* clean (111) surface of rhodium, surface Rh atom (bonded to 9 Rh, and to Cl and Al of the adsorbate; 0.1 Å above the adsorbate-free surface's top heavy atom; one of 2 alike) beside intact adsorbed AlCl3, adsorbed at a surface density of 1.01 × 10¹⁴ per cm²: r2SCAN ΔSCF on r2SCAN+rVV10 geometries (remark: its lab check passed, but had no case like this; at best metastable, as a reacted form is lower) Rh 3d5/2 core-level binding energy relative to EF (calibrated against one experimental peak) 307.00 eV, ΔBE(Rh 3d5/2) vs. the substrate peak -0.22 eV, initial-state component of the Rh 3d5/2 binding energy shift with respect to the substrate line -0.32 eV, final-state contribution to the Rh 3d5/2 core-level shift relative to the substrate peak 0.10 eV